Calculated properties

crystal & case & method & remark & result \\
\hline
gaseous SnMe(SiH3) & name: methyl(silyl)tin & ωB97X-D3(BJ) & - & zero-point vibrational energy 1.614 eV \\
the reaction SiH3F* → SiH2F* + H* on Si-terminated CoSi2(111) & - & harmonic transition-state theory on RPBE//rev-vdW-DF2 & - & log₁₀ of the forward rate constant k$_{f}$ (s⁻¹) at 200 °C 5.9; log₁₀ of the forward rate constant k$_{f}$ (s⁻¹) at 300 °C 6.9; log₁₀ of the forward rate constant k$_{f}$ (s⁻¹) at 400 °C 7.5; base-10 logarithm of the per-site reverse rate constant in s⁻¹ at 300 °C and unit coverages 1.0; reactive sticking coefficient at 300 °C (log10) -8.9 \\
N vacancy near the interface of a SiO$_{2}$ layer on the polar faces of GaN & 3.9 Å into the GaN from interface 1, the Ga face, (0001), of GaN against SiO2, at a site bonded to 4 Ga & HISS & one site in one model; not converged with the cell's size; the same calculation in HSE06 missed its lab check & effective correlation energy U (negative for negative-U behavior), charge state +2 -0.08 eV \\
cubic diamond (carbon) & Y$_\text{C}$ center, neutral, 1 unpaired electron & HSE06 hybrid DFT & from a small supercell, whose images affect the defect strongly; rough, as an atom is too loosely held to be harmonic & Y self-force constant along the softest principal axis 18.2 eV/Å²; Y self-force constant in the principal direction of intermediate stiffness 35.8 eV/Å²; largest eigenvalue of the on-site force-constant matrix of Y 52.4 eV/Å² \\
adsorbed Si$_{2}$H$_{6}$ on TMS-capped α-cristobalite SiO$_{2}$(101), 2.4 O-TMS/nm² and 2.4 OH/nm² & coverage 0.61 per nm², intact & ωB97M-V//r2SCAN+rVV10 & not checked against measurements; one of several forms of this termination & E$_{slab}$+ads − E$_{slab}$ − E$_{ads}$,free -0.46 eV \\
reaction CpH* → (Cp)* + H* on Si-terminated PtSi(011) (axes b < a < c) & - & optB88-vdW//rev-vdW-DF2 & not checked against measurements & Δ$_{r}$E for separately adsorbed species 0.38 eV \\
amorphous InGaZnO$_{4}$ quenched at 3 K/ps & H atom (of a hydroxyl; nearest O at 0.968 and 2.46 Å; its O has Zn at 1.96 Å (which has 4 O), Zn at 2.01 Å (5 O)) at an O vacancy holding two H (charge +2; as one H on metal and a hydroxyl; the missing O was bonded to 1 In, 1 Ga and 1 Zn; nearest metals In at 2.0 Å, Ga at 2.0 Å, Zn at 2.5 Å, Zn at 2.9 Å and Ga at 2.9 Å) & r2SCAN meta-GGA & such values missed their lab check, which had only other elements; a learned potential made the glass & ²H quadrupole coupling constant C_Q 0.295 MHz; electric field gradient asymmetry parameter 0.02 \\
(010) 180° domain wall in orthorhombic Pca21 ZrO$_{2}$ & with the tetragonal pattern kept and the polar layers shifted by half a cell, at -1% biaxial strain across the polar axis & LDA on r2SCAN+rVV10 geometries & not checked against measurements & domain wall energy 287.2 mJ/m²; E$_{m}$ of the whole wall for one step, with O retained in its cation tetrahedron 24.7 mJ/m² \\
fragmentation of surface-bound MoO(NH$_{3}$) into surface-bound MoO and NH$_{3}$ on the (001) face of beta-Mo$_{2}$N terminated by molybdenum and nitrogen & - & harmonic transition-state theory on rev-vdW-DF2 & this method missed its lab check on barriers & log₁₀ of the forward rate constant k$_{f}$ (s⁻¹) at 200 °C 1.9; log₁₀ of the forward rate constant k$_{f}$ (s⁻¹) at 300 °C 3.9; log₁₀ of the forward rate constant k$_{f}$ (s⁻¹) at 400 °C 5.3 \\
single Ru adatom on the Co(0001) surface & - & RPBE & the same calculation in r2SCAN+rVV10 missed its lab check on barriers & adatom migration barrier for hopping in the most favorable direction 0.117 eV \\
bare W(110) & ordered monolayer of the phosphonic acid C8H19O3P (R-PO(OH)2 → RPO3H* + ½ H2, R = octyl), 4.72 molecules per nm², 1 per cell & optB88-vdW on rev-vdW-DF2 geometries & this kind of calculation missed its lab check; such changes were mostly too negative; noisy by about 0.05 eV & work function change upon coating -3.12 eV \\
SiH$_{3}$SiH$_{2}$SiH$_{2}$* dissociation to SiH$_{3}$SiH$_{2}$* + SiH$_{2}$* over the Ru/Si-terminated CsCl-type RuSi(110) slab & - & harmonic transition-state theory on r2SCAN+rVV10//rev-vdW-DF2 & the same calculation in rev-vdW-DF2 missed its lab check on barriers; an adsorbate has partly split; the barrier may be too low, as DFT didn't follow the whole path & log₁₀ of the forward rate constant k$_{f}$ (s⁻¹) at 200 °C 3.8; log₁₀ of the forward rate constant k$_{f}$ (s⁻¹) at 300 °C 5.4; log₁₀ of the forward rate constant k$_{f}$ (s⁻¹) at 400 °C 6.6 \\
SiH2SiH2 adsorbed on Si-terminated NbSi2(10-12) & - & r2SCAN+rVV10//rev-vdW-DF2 & the same calculation in rev-vdW-DF2 missed its lab check; an adsorbate has partly split & formation energy ΔE$_{f}$ with respect to gaseous SiH$_{4}$ and H$_{2}$ -1.63 eV \\
interstitial H near the interface of amorphous ZrO2 on amorphous Al2O3 & 0.6 Å into the amorphous Al2O3 from interface 1, bonded to 1 O at charge +1, bonded to 1 Al + 1 Zr at charge -1 & HISS & one site in one model; shallow levels aren't counted & stable charge state at the VBM of amorphous ZrO$_{2}$ 1 e; equilibrium defect charge in the n-type limit, E$_{F}$ = E$_{C}$ of amorphous ZrO$_{2}$ -1 e \\
a single Mo adatom on Mo(110) with Co in a quarter of its top layer & - & transition-state theory on PBEsol & not checked against measurements; the added element's arrangement is assumed; the prefactor is assumed, and may be tenfold off & exchange rate per path with a surface atom at 25 °C 0.057 s⁻¹; exchange rate per path with a surface atom at 100 °C 32 s⁻¹; exchange rate per path with a surface atom at 250 °C 45000 s⁻¹; exchange rate per path with a surface atom at 400 °C 2.5e+06 s⁻¹ \\
single Zn adatom on the Ta(110) surface & - & RPBE & the same calculation in r2SCAN+rVV10 missed its lab check on metal adatoms & adatom binding energy relative to the free atom (negative = bound) -1.206 eV \\
gas-phase reaction WO2F2 → WO2F + F & - & PBE0-D3(BJ) & - & ΔH_298K of reaction 572.8 kJ/mol; reaction entropy change, ΔS$_{r}$, at 298 K and 1 bar 154 J/(mol K) \\
distorted form of the adsorbate-free c-TaN(100) surface & O atom (bonded to C; one of 2 alike) of intact adsorbed Mo(CO)6, coverage 0.65 per nm² & PBEsol ΔSCF on r2SCAN+rVV10 geometries & not checked against measurements; the thin slab distorts; the surface is metastable, as it has a lower form; the slab is probably too thin, so it may be 0.4 eV off; a charge-transfer final state, so the main line may lie higher & O 1s XPS chemical shift (work function of the adsorbate-free surface added) from O bound to C in gas-phase molybdenum hexacarbonyl -3.41 eV \\
gaseous SeH(CF3) & name: hydrido(trifluoromethyl)selenium & ωB97M-V without VV10//ωB97X-D3(BJ) & not checked against measurements & mean electronic polarisability at zero frequency 6.62 Å³ \\
gaseous GeF2I2 & name: difluorodiiodogermane & B2GP-PLYP-D3(BJ)//ωB97X-D3(BJ) & not checked against measurements & IE_ad 9.99 eV; adiabatic electron affinity E$_{ea}$ 2.30 eV \\
dimerized Si(100) slab (2×1 reconstruction, one terminal H per dimer atom) & band of the wag of CH2 bonded to C and Si (mixed with the rock of CH3 bonded to C; one mode per cell) at the reacting site after the step Si-H* + Si(nPr)(OMe)3 → Si-Si(nPr)(OMe)2* + MeOH, 1.2 nm² cell & DFT (PBEsol) & not checked against measurements; the product may have lower forms; rough, from few k-points & IR intensity per cell summed over both in-plane directions 27 km/mol \\
N_O substitution in the TiN(001)/amorphous SiO$_{2}$/TiN(001) sandwich containing 1.7 extra O per nm² & 1.9 Å from the electrode's outer plane at interface 1, at a site bonded to 2 Si + 1 Ti, 8.6×10¹³ per cm² & r2SCAN meta-GGA & one site in one model; only its sign was checked against measurements & ΔΦ$_{B}$,n (> 0 when the effective work function increases) 0.22 eV \\
solution reaction H$_{2}$O + Ta(O)(OH)$_{2}$(NHTa(O)(OH)$_{2}$) → Ta(O)(OH)$_{2}$(NH$_{2}$) + Ta(O)(OH)$_{3}$ (solvent: water) & undissociated molecules at 1 mol/L in pure water, no explicit solvent & PBE0-D3(BJ)/SMD//B3LYP-D4 & checked against only a few measurements & reaction Gibbs energy Δ$_{r}$G at 25 °C -42.7 kJ/mol \\
GaCl⁻ + H$_{2}$O channel of dissociative attachment to GaCl(OH$_{2}$) in the gas phase & - & r2SCAN-D4//ωB97X-D3(BJ) & not checked against measurements & minimum energy thermochemically required for the reaction at 0 K 0.00 eV \\